First-principles data

Calculations on the strontium hafnium titanium oxide Sr6Hf4Ti5O24 (space group Cm, monoclinic) with DFT (r2SCAN) yield an atomic volume of 13 Å3/atom.
With an optimally tuned hybrid with spin-orbit coupling, we obtain for the strontium calcium tin telluride SrCa2SnTe4 (space group I4/mmm, tetragonal) a calculated electronic band gap of 1.1 eV.
With DFT (r2SCAN), we obtain for the (110) facet of calcium niobium oxide Ca9Nb2O9 (space group I4/mmm, tetragonal) a vacuum work function of 1.9 eV.
Calculations on Na3Y4AgSe4S4 (space group C2/m, monoclinic) with DFT (r2SCAN) yield an E_form of -1.9 eV per atom.